DFT results

| formula | symmetry | system | observed | method | result |
|---|---|---|---|---|---|
| CsLiTeCl$_6$ | #149 | (11-20) facet, 9.9 Å film | - | r2SCAN | average nearest-neighbor distance ⟨d$_{NN}$⟩ 2.519 Å; slab thickness d between the centres of the outermost atoms 9.799 Å; shortest interatomic distance 2.194 Å |
| Be2Ge2P3Sb | C2 | - | - | r²SCAN+rVV10 | volume 19.1 A^3/atom |
| FeAs$_4$ | #12 | (001) facet, 9.3 Å film | - | LDA | electronic density of states near the Fermi level (within about 0.2 eV) 0.585 states/eV per atom |
| vacancy-ordered double perovskite rubidium hexachlorozirconate | #225 | (111) facet, 17.5 Å film | - | BEEF-vdW | VBM depth below vacuum 7.25 eV |
| Mg$_2$Cd$_2$ZnTe$_5$ | #8 | substitutional antimony on the tellurium site (site 1 of 5), 1 in 15 | - | MVS | maximum spin magnetic moment on a single atom 0.265 Bohr magnetons |
| palmierite-type barium orthovanadate | - | - | optical gap 4.0 eV (rhombohedral, fundamental absorption boundary, optical absorption) | HSE06 | calculated electronic band gap 5.47 eV |
| K$_7$NbAs$_4$ | #31 | neutral vacancy on the potassium sublattice (9-fold site), 24-atom cell, from the pure elements | - | r2SCAN | defect formation enthalpy ΔH$_f$ 1.13 eV |
| Ti$_5$Se$_4$ | #87 | substitutional bismuth on the titanium site (7-fold site), 20% Bi | - | BEEF-vdW | electronic density of states near the Fermi level (within about 0.4 eV) 0.786 states/eV per atom |